Computed values

BaSe2 [C2/c] by DFT-HSE06 -> computed Eg^dir 1.72 eV
CoInO3 [P21/m] by r²SCAN+U -> volumetric mass density 6.63 g cm⁻³, energy relative to competing phases 70 meV/atom
Y2CuO2BrCl2 [Pm, monoclinic], non-spin-polarized by r²SCAN+rVV10 -> cell volume per atom 19.9 Å^3/atom
Na3BaLaO4 [Cm, monoclinic], ion: Na, by: vacancy by the learned potential PET-MAD (on structures that it relaxed and DFT didn't) -> Na vacancy migration barrier from a machine-learned potential 0.33 eV, Em(V_Na) for 3D percolation (MLIP) 3.98 eV
cubic perovskite CsCaF3 by r²SCAN+U, scaled to measurement -> Mn²⁺ luminescence energy from r2SCAN+U 2.23 eV
Mg10Pd9Au2 (112) surface [I4mm, tetragonal] by DFT-r2SCAN -> E_surf 1.19 J m⁻²
1.4 µm of GaIn3P4, doped to 3e16 cm⁻³ by VASP (PBE) -> electrical breakdown voltage 42.5 V, log₁₀ of the tunnelling current density Jt at the breakdown voltage 0.669 A/cm², v_drift of electrons at breakdown 0.576 10⁷ cm/s
CrBrClF [P-1, triclinic] by r²SCAN+rVV10 -> formation energy from the elements -1.87 eV/atom
HfNBr [P4/nmm, tetragonal] by r²SCAN+D4 -> net magnetization 0.00 Bohr magnetons per atom
Li2SnS3 [Cc] by r²SCAN+rVV10 -> volumetric mass density 2.90 g cm⁻³, cohesive energy 3.70 eV/atom [experimental value: Li2SnS3 (monoclinic, C2/c): density 3.507 g/cm³ (X-ray density)]
Zr3SnB (100) surface [Pm-3m, cubic] by r²SCAN+rVV10 -> E_surf 1.77 J m⁻²
ThSnI6 [P-31c] by r²SCAN+rVV10 -> formation energy from the elements -1.07 eV/atom
ZnP2H4 [I-42d, tetragonal] by DFT-HSE06 -> computed Eg 4.34 eV
MnP-type WP by DFT-r2SCAN -> volumetric mass density 12.27 g cm⁻³, energy relative to competing phases 34 meV/atom, cohesive energy 6.07 eV/atom, N(EF) 0.37 per eV per atom [experimental value: density 12.06 g/cm³ (MnP type, direct density measurement)]
NaCuSe (001) surface [P4/nmm, tetragonal] by DFT-PBE -> valence band maximum below the vacuum level 2.51 eV
LiCdAlF6 [P-31c, trigonal] by DFT-r2SCAN -> formation energy from the elements -3.28 eV/atom
SrRu6P4 (20-21) surface [P-6m2, hexagonal] by RPBE -> RPBE molecular adsorption energy of N2 -0.66 eV
ThBrCl [P-3m1, trigonal] by r²SCAN+rVV10 -> volumetric mass density 6.63 g cm⁻³, energy relative to competing phases 46 meV/atom, cohesive energy 4.91 eV/atom
simple cubic As (211) surface by DFT-r2SCAN (remark: perhaps lowered by a distortion) -> E_surf 0.25 J m⁻²
BaPd5 [P6/mmm, hexagonal], H interstitial defect by BEEF-vdW -> binding energy (BE) of one additional H atom 0.03 eV, change in cell volume induced by one extra hydrogen atom 4.5 Å3, change in total magnetic moment of the cell on adding one H atom 0.00 μ_B
Ni3SnTe2 [P6_3/mmc, hexagonal] by DFT-r2SCAN -> cell volume per atom 17.8 Å^3/atom
CsPt2 [P6/mmm, hexagonal] by DFT-PBE -> formation energy from the elements 0.12 eV/atom
NbO2Cl [P21/m], (001) surface by band alignment in G0W0 (on r²SCAN's bands) -> G₀W₀ ionisation potential (IP) 9.35 eV, electron affinity from one-shot GW 4.90 eV
AcRh (210) surface [Pm-3m, cubic] by r²SCAN+rVV10 -> E_surf 1.01 J m⁻²